Relaxed structures from a DFT study of these cases:
- N on O's site with added H near the interface of amorphous Al2O3 on β-Ga2O3(-201)
- N on O's site near the interface of amorphous Al2O3 on β-Ga2O3(-201)

They can include metastable forms and reference structures, such as a clean host or a free molecule. Learned potentials proposed many of the starting structures, and made any amorphous part.

A periodic cell (Al48Ga60HNO161, charge +1, net moment 1 μB), relaxed in r2SCAN:
271
Lattice="10.5862 0 0 0.3246 10.5813 0 0 0 25.3893" pbc="T T T"
Al 0.462 9.932 0.024
Ga 5.973 8.676 0.123
Ga 3.681 6.655 0.209
Ga 9.88 2.253 0.342
Ga 7.828 0.139 0.413
Ga 1.691 4.233 0.435
O 3.376 4.856 0.831
O 5.448 6.94 0.794
O 7.602 9.077 1.047
O 0.983 2.674 1.094
O 0.398 5.513 1.077
O 4.764 9.946 1.103
O 9.591 0.465 1.183
O 3.88 1.908 1.234
O 6.208 4.017 1.156
O 8.391 6.135 1.164
O 6.653 1.428 1.268
O 2.615 7.683 1.288
O 10.489 8.487 1.314
O 1.849 10.424 1.315
O 8.82 3.383 1.413
Ga 6.462 5.88 2.017
Ga 4.343 3.757 2.079
Ga 2.079 1.596 2.223
Ga 1.042 7.176 2.235
Ga 8.694 8.018 2.179
Ga 3.218 9.27 2.155
Ga 5.069 0.789 2.405
Ga 7.271 2.898 2.47
Ga 9.39 4.94 2.469
Ga 10.845 10.105 2.624
O 4.946 5.301 3.135
O 2.772 3.199 3.173
O 7.129 7.353 3.165
O 3.317 0.381 3.292
O 5.505 2.525 3.327
O 9.9 6.71 3.26
O 7.671 4.638 3.353
O 2.068 6.033 3.446
O 4.285 8.188 3.424
O 1.491 8.824 3.407
O 0.634 1.065 3.497
O 9.265 9.438 3.467
O 6.446 10.256 3.511
O 8.325 1.773 3.6
O 10.524 3.931 3.579
Ga 3.788 6.491 3.946
Ga 5.989 8.531 4.002
Ga 7.791 0.105 4.12
Ga 10.015 2.261 4.136
Ga 1.667 4.35 4.065
Ga 3.19 0.529 5.14
Ga 9.764 6.875 5.12
Ga 5.37 2.661 5.176
Ga 7.559 4.777 5.193
Ga 1.397 8.95 5.237
O 4.887 0.974 5.714
O 7.065 3.095 5.747
O 9.261 5.211 5.737
O 0.835 7.3 5.782
O 3.071 9.444 5.761
O 4.222 3.85 5.942
O 1.494 4.491 5.936
O 6.413 5.967 5.949
O 3.667 6.612 5.866
O 5.871 8.714 5.894
O 7.686 0.265 5.971
O 2.064 1.718 5.969
O 9.873 2.388 5.991
O 8.629 8.045 5.969
O 10.81 10.151 6.004
Ga 4.857 5.384 6.942
Ga 1.917 6.226 6.937
Ga 4.11 8.354 6.928
Ga 9.222 9.605 6.919
Ga 6.248 10.493 6.94
Ga 0.514 1.14 6.981
Ga 8.101 2.041 6.98
Ga 2.685 3.255 6.974
Ga 10.294 4.142 6.973
Ga 7.056 7.485 6.954
O 9.313 0.783 7.984
O 6.556 1.441 8
O 0.919 2.908 7.992
O 8.739 3.565 8.019
O 3.11 5.029 7.987
O 0.361 5.669 8.004
O 5.28 7.131 7.973
O 2.527 7.777 7.956
O 7.462 9.24 7.969
O 4.732 9.89 7.987
O 1.544 0.066 8.227
O 3.727 2.194 8.209
O 5.896 4.325 8.212
O 8.093 6.429 8.225
O 10.206 8.601 8.365
Ga 3.25 0.509 8.76
Ga 5.41 2.648 8.782
Ga 7.581 4.76 8.802
Ga 9.788 6.816 8.808
Ga 1.425 8.958 8.788
H 9.55 9.296 9.462
Ga 9.181 1.049 9.805
Ga 0.791 3.072 9.849
Ga 5.152 7.262 9.838
Ga 7.222 9.392 9.796
Ga 2.973 5.17 9.853
O 9.063 9.793 10.246
O 0.292 1.381 10.389
O 2.487 3.488 10.4
O 4.663 5.601 10.433
O 6.849 7.71 10.402
O 5.833 0.028 10.596
O 3.103 0.645 10.62
O 8.011 2.159 10.61
O 5.281 2.795 10.648
O 10.205 4.266 10.612
O 3.992 8.463 10.601
O 1.236 9.091 10.645
O 7.472 4.923 10.668
O 1.819 6.36 10.661
O 9.678 7.022 10.672
Ga 1.346 0.298 11.616
Ga 4.618 10.003 11.645
Ga 6.438 1.588 11.651
Ga 3.512 2.432 11.663
Ga 8.661 3.695 11.675
Ga 5.688 4.56 11.712
Ga 0.263 5.762 11.689
Ga 7.879 6.651 11.697
Ga 2.472 7.879 11.669
Ga 10.139 8.691 11.78
O 1.965 1.823 12.624
O 8.507 8.214 12.626
O 10.679 10.315 12.591
O 4.688 1.183 12.706
O 6.925 3.342 12.729
O 4.123 3.971 12.663
O 6.321 6.095 12.696
O 2.858 9.616 12.67
N 7.492 0.486 12.825
O 9.727 2.61 12.818
O 1.305 4.691 12.849
O 9.121 5.442 12.766
O 0.698 7.534 12.831
O 5.664 8.907 12.819
O 3.46 6.852 12.949
Ga 9.226 0.94 13.369
Ga 0.826 3.02 13.405
Ga 7.337 9.358 13.438
Ga 2.968 5.159 13.471
Ga 5.152 7.279 13.482
Al 2.792 9.732 14.449
Al 4.662 1.204 14.515
Al 6.896 3.384 14.535
Al 9.14 5.501 14.599
Al 0.582 7.631 14.659
O 6.332 1.72 14.92
O 4.455 10.144 14.93
O 1.297 0.258 15.137
O 8.556 3.876 15.055
O 0.192 5.96 15.123
O 9.104 0.994 15.201
O 0.749 2.931 15.228
O 5.672 4.52 15.21
O 2.182 8.238 15.184
O 2.886 5.052 15.274
O 8.011 6.682 15.307
O 5.333 7.37 15.322
O 7.265 9.477 15.274
O 3.537 2.309 15.355
O 9.991 8.757 15.407
Al 6.437 6.068 15.926
Al 1.859 1.721 16.018
Al 7.305 0.68 16.132
Al 4.065 3.897 16.107
Al 9.641 2.739 16.218
Al 5.561 9.053 16.18
Al 10.507 10.36 16.187
Al 8.457 8.294 16.438
Al 1.358 5.145 16.459
O 5.639 0.154 17.041
O 7.949 2.28 17.029
Al 2.351 8.313 17
O 0.112 1.385 17.13
O 10.472 4.174 17.192
O 8.72 10.212 17.246
O 1.497 6.782 17.341
O 6.746 8.085 17.348
O 3.961 9.059 17.267
O 2.647 4.161 17.433
O 6.935 5.245 17.395
O 1.047 9.471 17.454
O 2.609 1.043 17.55
O 5.094 3.509 17.666
O 9.307 7.185 17.704
Al 4.098 0.154 17.922
Al 6.972 3.399 18.094
Al 1.081 0.439 18.297
Al 8.215 5.929 18.371
Al 3.809 4.103 18.73
Al 0.323 7.405 18.696
Al 7.791 0.514 18.844
Al 10.215 4.087 18.927
O 8.461 4.237 18.988
Al 6.624 8.252 19.126
O 6.63 1.898 19.163
O 10.7 5.732 19.558
O 2.107 7.899 19.609
O 4.377 0.432 19.669
O 4.172 5.551 19.663
O 7.484 6.789 19.727
O 4.922 8.325 19.72
O 7.543 9.614 19.72
O 9.148 0.673 19.898
O 0.468 2.855 19.859
O 10.302 8.572 19.924
O 1.172 0.162 19.963
O 3.49 2.923 20.004
Al 3.606 7.163 20.121
Al 5.22 2.053 20.282
Al 1.943 3.052 20.824
Al 4.414 9.701 20.799
Al 10.532 1.261 20.911
Al 1.234 9.092 20.85
Al 9.06 9.585 20.878
O 5.819 3.707 20.966
Al 5.032 5.286 21.34
Al 0.329 5.806 21.308
Al 7.988 6.479 21.402
O 1.667 4.644 21.671
O 9.245 5.224 21.842
O 4.085 6.846 21.807
O 2.914 9.41 21.769
O 8.648 8.017 21.93
O 10.603 10.224 21.928
O 5.403 1.462 21.979
O 1.573 1.809 21.96
O 0.912 7.311 21.998
O 6.408 6.226 22.081
O 5.54 9.304 22.093
O 9.498 2.197 22.241
O 8.146 10.533 22.325
Al 6.161 0.055 22.75
Al 5.612 3.124 22.761
O 4.293 4.393 22.766
Al 5.483 7.627 22.83
Al 8.896 3.724 22.899
Al 9.262 0.635 23.217
Al 2.652 4.747 23.17
O 7.197 3.695 23.491
Al 3.104 9.396 23.558
Al 1.74 1.707 23.682
Al 0.981 7.359 23.732
Al 8.626 8.281 23.677
O 6.918 7.951 23.999
O 3.057 0.517 24.104
O 2.066 3.394 24.155
O 2.191 6.116 24.221
O 9.868 7.032 24.241
O 4.266 8.142 24.195
O 1.527 8.94 24.266
O 0.239 1.018 24.365
O 5.274 2.41 24.41
O 9.758 4.133 24.416
O 9.411 9.718 24.411
O 6.205 10.489 24.509
O 8.26 1.665 24.681
Al 4.49 0.965 25.14
Al 6.822 2.876 25.141
Al 9.584 5.649 25.295

A periodic cell (Al48Ga60HNO161), relaxed in r2SCAN:
271
Lattice="10.5862 0 0 0.3246 10.5813 0 0 0 25.3893" pbc="T T T"
Al 0.461 9.932 0.031
Ga 5.969 8.678 0.128
Ga 3.679 6.655 0.219
Ga 9.879 2.253 0.35
Ga 7.829 0.141 0.422
Ga 1.691 4.233 0.447
O 3.379 4.853 0.826
O 5.449 6.938 0.788
O 7.605 9.073 1.038
O 0.985 2.668 1.089
O 0.399 5.513 1.075
O 4.764 9.949 1.106
O 9.592 0.466 1.181
O 3.882 1.908 1.241
O 6.206 4.016 1.163
O 8.389 6.131 1.165
O 6.652 1.43 1.268
O 2.611 7.689 1.286
O 10.49 8.488 1.311
O 1.85 10.425 1.316
O 8.814 3.384 1.411
Ga 6.459 5.88 2.024
Ga 4.343 3.758 2.09
Ga 2.08 1.597 2.233
Ga 1.042 7.182 2.247
Ga 8.693 8.02 2.186
Ga 3.215 9.271 2.169
Ga 5.071 0.787 2.421
Ga 7.272 2.894 2.485
Ga 9.384 4.942 2.481
Ga 10.845 10.107 2.631
O 4.942 5.304 3.133
O 2.767 3.205 3.167
O 7.124 7.355 3.158
O 3.319 0.38 3.3
O 5.506 2.522 3.336
O 9.899 6.712 3.26
O 7.669 4.634 3.36
O 2.077 6.025 3.43
O 4.292 8.182 3.418
O 1.493 8.827 3.408
O 0.633 1.071 3.49
O 9.262 9.441 3.456
O 6.459 10.249 3.51
O 8.331 1.76 3.598
O 10.527 3.924 3.57
Ga 3.788 6.491 3.96
Ga 5.991 8.529 4.017
Ga 1.664 4.353 4.074
Ga 7.797 0.096 4.155
Ga 10.014 2.259 4.151
Ga 9.759 6.881 5.132
Ga 3.196 0.521 5.158
Ga 5.379 2.649 5.195
Ga 7.564 4.769 5.211
Ga 1.387 8.952 5.25
O 4.899 0.958 5.714
O 7.078 3.08 5.747
O 9.271 5.205 5.724
O 0.854 7.277 5.742
O 3.073 9.43 5.747
O 4.227 3.842 5.944
O 1.498 4.487 5.938
O 6.411 5.963 5.943
O 3.67 6.604 5.867
O 8.612 8.055 5.945
O 5.868 8.707 5.899
O 7.691 0.258 5.995
O 2.065 1.718 5.963
O 9.877 2.388 5.997
O 10.798 10.166 5.978
Ga 4.857 5.384 6.947
Ga 4.104 8.35 6.941
Ga 0.51 1.134 6.987
Ga 8.111 2.028 7.01
Ga 2.682 3.252 6.979
Ga 10.295 4.144 6.987
Ga 1.905 6.232 6.958
Ga 7.058 7.487 6.959
Ga 9.239 9.587 6.982
Ga 6.259 10.482 6.97
O 9.323 0.774 7.998
O 6.55 1.445 8
O 0.923 2.902 7.997
O 8.736 3.575 8.004
O 3.112 5.023 7.99
O 0.355 5.661 8.003
O 5.282 7.124 7.978
O 2.531 7.779 7.954
O 7.468 9.227 7.984
O 4.719 9.89 7.971
O 1.549 0.062 8.213
O 3.726 2.188 8.206
O 5.901 4.323 8.208
O 8.091 6.422 8.211
O 10.268 8.531 8.228
Ga 3.247 0.501 8.765
Ga 5.406 2.65 8.778
Ga 7.586 4.759 8.808
Ga 9.784 6.848 8.792
Ga 1.387 8.96 8.771
Ga 9.206 0.921 9.849
Ga 5.172 7.254 9.848
Ga 7.348 9.356 9.841
Ga 0.793 3.052 9.859
Ga 2.986 5.154 9.861
O 0.313 1.36 10.404
O 2.499 3.469 10.406
O 4.679 5.583 10.437
O 6.866 7.684 10.419
O 9.015 9.84 10.451
O 6.152 10.563 10.546
O 3.115 0.638 10.621
O 8.048 2.155 10.567
O 5.304 2.767 10.647
O 10.217 4.25 10.624
O 4.002 8.443 10.61
O 1.254 9.092 10.628
O 7.477 4.906 10.671
O 1.829 6.344 10.654
O 9.672 7 10.655
Ga 6.503 1.502 11.532
Ga 1.361 0.284 11.622
Ga 4.639 9.987 11.63
Ga 3.534 2.41 11.667
Ga 8.667 3.666 11.665
Ga 5.707 4.534 11.719
Ga 0.262 5.771 11.682
Ga 7.892 6.632 11.707
Ga 2.456 7.875 11.659
Ga 10.091 8.736 11.661
O 1.983 1.813 12.642
O 10.729 10.28 12.631
O 4.697 1.169 12.708
O 6.941 3.345 12.742
O 4.133 3.957 12.672
O 6.325 6.079 12.709
O 8.538 8.164 12.666
O 2.876 9.61 12.665
O 9.729 2.592 12.824
O 1.303 4.689 12.85
O 9.125 5.425 12.77
O 0.689 7.539 12.78
O 5.676 8.907 12.827
N 7.458 0.526 12.898
O 3.459 6.848 12.946
Ga 9.244 0.901 13.337
Ga 0.827 3.014 13.393
Ga 7.372 9.342 13.403
Ga 2.969 5.156 13.459
Ga 5.154 7.275 13.468
H 7.021 1.014 13.682
Al 2.783 9.745 14.434
Al 4.623 1.233 14.507
Al 6.873 3.433 14.535
Al 9.133 5.512 14.594
Al 0.557 7.655 14.595
O 4.439 10.17 14.943
O 6.271 1.788 15
O 1.292 0.263 15.148
O 8.536 3.894 15.076
O 10.768 5.989 15.115
O 9.094 1.008 15.194
O 0.733 2.936 15.223
O 5.651 4.56 15.222
O 2.159 8.249 15.158
O 2.871 5.064 15.269
O 8.005 6.693 15.317
O 5.321 7.39 15.315
O 7.255 9.496 15.264
O 3.508 2.332 15.362
O 9.982 8.771 15.398
Al 6.425 6.101 15.942
Al 1.842 1.733 16.022
Al 4.051 3.918 16.107
Al 7.292 0.688 16.152
Al 9.631 2.741 16.203
Al 5.556 9.068 16.16
Al 10.499 10.372 16.172
Al 1.348 5.168 16.444
Al 8.453 8.304 16.422
Al 2.335 8.322 16.963
O 5.638 0.144 17.064
O 0.108 1.392 17.132
O 7.955 2.274 17.058
O 10.469 4.187 17.186
O 8.714 10.216 17.249
O 1.499 6.794 17.345
O 6.737 8.079 17.339
O 3.945 9.06 17.26
O 2.641 4.184 17.436
O 6.926 5.255 17.402
O 1.035 9.47 17.454
O 2.601 1.048 17.554
O 5.087 3.518 17.67
O 9.305 7.2 17.704
Al 4.086 0.149 17.921
Al 6.967 3.41 18.096
Al 1.073 0.437 18.293
Al 8.213 5.943 18.367
Al 3.803 4.114 18.73
Al 0.323 7.423 18.691
Al 7.787 0.531 18.839
Al 10.214 4.1 18.919
O 8.46 4.252 18.99
Al 6.621 8.264 19.116
O 6.621 1.911 19.172
O 10.698 5.745 19.557
O 2.098 7.904 19.63
O 4.364 0.44 19.671
O 4.17 5.558 19.667
O 7.48 6.803 19.726
O 4.918 8.335 19.717
O 7.537 9.626 19.717
O 9.14 0.684 19.902
O 0.461 2.869 19.862
O 10.295 8.582 19.927
O 1.163 0.17 19.962
O 3.483 2.935 20.007
Al 3.602 7.172 20.12
Al 5.21 2.062 20.285
Al 1.935 3.063 20.826
Al 4.409 9.708 20.801
Al 10.525 1.27 20.911
Al 1.227 9.1 20.855
Al 9.053 9.597 20.876
O 5.811 3.715 20.975
Al 5.027 5.294 21.344
Al 0.324 5.817 21.306
Al 7.984 6.49 21.399
O 1.662 4.655 21.674
O 9.239 5.233 21.842
O 4.084 6.856 21.807
O 2.911 9.422 21.774
O 8.642 8.027 21.933
O 10.598 10.234 21.929
O 5.393 1.469 21.982
O 1.57 1.819 21.962
O 0.902 7.319 22.006
O 6.405 6.234 22.081
O 5.54 9.311 22.09
O 9.494 2.205 22.243
O 8.14 10.545 22.324
Al 6.156 0.063 22.752
Al 5.606 3.13 22.769
O 4.288 4.403 22.773
Al 5.48 7.636 22.831
Al 8.89 3.732 22.901
Al 9.258 0.641 23.221
Al 2.646 4.753 23.176
O 7.192 3.699 23.497
Al 3.101 9.404 23.564
Al 1.737 1.713 23.685
Al 0.976 7.364 23.739
Al 8.623 8.283 23.683
O 6.914 7.955 23.998
O 3.054 0.525 24.108
O 2.06 3.4 24.157
O 2.191 6.126 24.221
O 9.864 7.033 24.246
O 4.265 8.151 24.195
O 1.524 8.946 24.267
O 0.236 1.021 24.364
O 5.272 2.413 24.415
O 9.755 4.139 24.414
O 9.411 9.721 24.408
O 6.199 10.492 24.508
O 8.259 1.665 24.682
Al 4.489 0.966 25.151
Al 6.821 2.876 25.153
Al 9.583 5.649 25.302

A periodic cell (Al48Ga60HNO161), relaxed in r2SCAN:
271
Lattice="10.5862 0 0 0.3246 10.5813 0 0 0 25.3893" pbc="T T T"
Al 0.45 9.936 0.028
Ga 5.961 8.681 0.121
Ga 3.668 6.66 0.215
Ga 9.869 2.256 0.345
Ga 7.818 0.143 0.416
Ga 1.68 4.237 0.444
O 3.367 4.857 0.829
O 5.437 6.941 0.786
O 7.592 9.077 1.04
O 0.973 2.675 1.094
O 0.386 5.516 1.078
O 4.753 9.953 1.107
O 9.582 0.468 1.18
O 3.87 1.912 1.242
O 6.199 4.019 1.162
O 8.378 6.135 1.164
O 6.643 1.431 1.272
O 2.6 7.69 1.288
O 10.477 8.488 1.313
O 1.837 10.43 1.32
O 8.807 3.383 1.417
Ga 6.448 5.882 2.017
Ga 4.33 3.76 2.088
Ga 2.067 1.602 2.236
Ga 1.029 7.184 2.248
Ga 8.681 8.022 2.184
Ga 3.203 9.275 2.166
Ga 5.059 0.791 2.419
Ga 7.262 2.895 2.482
Ga 9.377 4.943 2.477
Ga 10.833 10.112 2.631
O 4.933 5.306 3.133
O 2.755 3.208 3.173
O 7.111 7.356 3.157
O 3.306 0.385 3.303
O 5.495 2.525 3.336
O 9.883 6.709 3.268
O 7.66 4.637 3.359
O 2.062 6.026 3.431
O 4.277 8.186 3.416
O 1.477 8.828 3.408
O 0.617 1.078 3.496
O 9.249 9.445 3.454
O 6.444 10.255 3.513
O 8.316 1.767 3.61
O 10.511 3.931 3.586
Ga 3.775 6.494 3.952
Ga 5.977 8.533 4.009
Ga 1.652 4.355 4.082
Ga 7.785 0.098 4.152
Ga 9.999 2.266 4.16
Ga 9.742 6.87 5.14
Ga 3.181 0.521 5.161
Ga 5.359 2.651 5.191
Ga 7.543 4.774 5.202
Ga 1.368 8.948 5.248
O 4.883 0.962 5.722
O 0.839 7.27 5.741
O 3.054 9.43 5.747
O 7.056 3.09 5.751
O 9.243 5.199 5.758
O 4.203 3.841 5.939
O 1.476 4.482 5.947
O 6.399 5.966 5.949
O 3.655 6.604 5.86
O 8.596 8.062 5.934
O 5.851 8.714 5.892
O 7.68 0.265 5.995
O 2.046 1.717 5.973
O 9.847 2.4 6.017
O 10.782 10.17 5.968
Ga 4.83 5.388 6.933
Ga 7.038 7.51 6.947
Ga 4.087 8.35 6.936
Ga 0.5 1.123 6.991
Ga 8.089 2.014 6.981
Ga 2.666 3.252 6.985
Ga 10.271 4.137 7.015
Ga 1.881 6.226 6.961
Ga 9.23 9.58 6.981
Ga 6.242 10.486 6.979
O 9.326 0.765 7.998
O 6.545 1.456 8.004
O 0.893 2.898 8.015
O 3.091 5.019 7.987
O 0.329 5.655 8.015
O 5.273 7.127 7.971
O 2.525 7.766 7.953
O 7.453 9.244 7.986
O 4.699 9.89 7.965
O 8.665 3.558 8.075
O 1.539 0.051 8.218
O 3.71 2.184 8.215
O 5.859 4.326 8.205
O 8.087 6.463 8.197
O 10.287 8.516 8.197
Ga 3.235 0.495 8.782
Ga 5.386 2.642 8.792
Ga 7.517 4.845 8.782
Ga 9.779 6.862 8.814
Ga 1.394 8.943 8.788
H 8.22 2.707 9.566
Ga 5.167 7.261 9.84
Ga 9.327 0.767 9.855
Ga 0.797 3.047 9.883
Ga 2.99 5.155 9.859
Ga 7.321 9.389 9.861
O 0.363 1.339 10.418
O 8.2 2.197 10.41
O 2.511 3.466 10.402
O 4.688 5.582 10.42
O 6.861 7.693 10.408
O 9.059 9.73 10.37
O 5.776 0.007 10.515
O 3.11 0.64 10.636
O 10.232 4.256 10.639
O 1.834 6.345 10.647
O 3.981 8.437 10.587
O 1.252 9.083 10.64
O 5.354 2.76 10.661
O 7.488 4.899 10.655
O 9.669 6.984 10.672
Ga 4.627 9.962 11.608
Ga 1.371 0.271 11.672
Ga 6.387 1.48 11.716
Ga 3.516 2.418 11.682
Ga 5.717 4.543 11.707
Ga 0.284 5.78 11.688
Ga 7.89 6.666 11.716
Ga 2.454 7.87 11.665
Ga 10.076 8.741 11.722
Ga 8.702 3.75 11.751
N 7.549 0.48 12.69
O 4.676 1.184 12.723
O 1.986 1.819 12.656
O 6.972 3.351 12.715
O 4.145 3.964 12.655
O 6.331 6.082 12.692
O 8.531 8.155 12.697
O 2.889 9.598 12.674
O 10.738 10.288 12.652
O 9.745 2.594 12.805
O 1.322 4.687 12.85
O 9.131 5.422 12.787
O 0.7 7.525 12.789
O 5.682 8.916 12.803
O 3.48 6.847 12.935
Ga 9.179 0.915 13.325
Ga 0.831 3.015 13.409
Ga 7.378 9.444 13.361
Ga 2.988 5.159 13.464
Ga 5.176 7.292 13.462
Al 2.808 9.73 14.447
Al 4.674 1.21 14.531
Al 6.9 3.382 14.523
Al 9.147 5.495 14.618
Al 0.576 7.639 14.608
O 4.467 10.148 14.94
O 6.296 1.775 15.005
O 8.556 3.868 15.073
O 0.201 5.969 15.117
O 1.319 0.249 15.154
O 9.12 1.006 15.194
O 0.756 2.932 15.234
O 5.676 4.532 15.197
O 2.181 8.23 15.16
O 7.272 9.486 15.244
O 2.896 5.053 15.27
O 8.021 6.673 15.322
O 5.339 7.374 15.307
O 3.533 2.311 15.361
O 10.005 8.756 15.395
Al 6.437 6.073 15.918
Al 1.868 1.722 16.023
Al 7.327 0.667 16.088
Al 4.076 3.897 16.098
Al 9.648 2.716 16.212
Al 5.584 9.057 16.154
Al 10.517 10.36 16.163
Al 1.362 5.147 16.448
Al 8.464 8.305 16.409
Al 2.355 8.304 16.967
O 5.658 0.13 17.06
O 0.131 1.377 17.131
O 7.981 2.245 17.081
O 10.473 4.176 17.187
O 8.735 10.198 17.224
O 1.513 6.778 17.346
O 6.752 8.076 17.332
O 3.962 9.045 17.257
O 2.645 4.16 17.429
O 6.931 5.244 17.389
O 1.051 9.451 17.453
O 2.622 1.033 17.554
O 5.094 3.518 17.663
O 9.313 7.193 17.697
Al 4.109 0.135 17.916
Al 6.975 3.402 18.089
Al 1.093 0.419 18.286
Al 8.209 5.946 18.355
Al 3.806 4.108 18.723
Al 0.325 7.424 18.681
Al 7.792 0.548 18.795
Al 10.211 4.104 18.918
O 8.459 4.258 18.989
Al 6.626 8.272 19.104
O 6.617 1.917 19.171
O 10.702 5.746 19.555
O 2.102 7.906 19.627
O 4.37 0.436 19.67
O 4.168 5.555 19.663
O 7.479 6.806 19.716
O 4.923 8.334 19.715
O 7.541 9.638 19.694
O 9.133 0.69 19.886
O 0.456 2.874 19.865
O 10.296 8.584 19.92
O 1.162 0.172 19.959
O 3.483 2.934 20.004
Al 3.605 7.171 20.112
Al 5.211 2.059 20.282
Al 1.934 3.065 20.822
Al 1.224 9.102 20.848
Al 4.407 9.706 20.797
Al 10.518 1.275 20.896
Al 9.046 9.608 20.854
O 5.808 3.715 20.979
Al 5.024 5.294 21.341
Al 0.322 5.819 21.302
Al 7.981 6.494 21.388
O 1.659 4.656 21.674
O 9.236 5.238 21.84
O 4.081 6.858 21.802
O 2.907 9.425 21.772
O 8.635 8.032 21.921
O 10.591 10.241 21.92
O 5.386 1.471 21.984
O 1.566 1.822 21.96
O 0.898 7.322 22.003
O 6.403 6.236 22.074
O 5.535 9.312 22.09
O 9.487 2.209 22.24
O 8.134 10.547 22.321
Al 6.15 0.065 22.75
Al 5.599 3.133 22.767
O 4.284 4.409 22.775
Al 5.476 7.637 22.825
Al 8.883 3.737 22.897
Al 9.253 0.643 23.21
Al 2.64 4.755 23.174
O 7.186 3.702 23.497
Al 3.095 9.407 23.56
Al 1.729 1.716 23.681
Al 0.969 7.368 23.735
Al 8.617 8.29 23.668
O 6.909 7.958 23.995
O 3.046 0.527 24.109
O 2.052 3.403 24.158
O 2.182 6.128 24.222
O 9.856 7.039 24.242
O 4.258 8.153 24.193
O 1.517 8.949 24.267
O 0.228 1.025 24.364
O 5.263 2.417 24.416
O 9.744 4.142 24.415
O 9.402 9.725 24.405
O 6.192 10.495 24.508
O 8.248 1.67 24.684
Al 4.48 0.97 25.149
Al 6.813 2.881 25.148
Al 9.572 5.657 25.298
